Simulation summary

Crystal	Space group	Method	Mean density of states in a window of roughly ±0.2 eV centred on E$_{F}$ [states/eV per atom]
ZrPtSi$_{3}$	P2/m, No. 10	vdW-DF-cx	0.259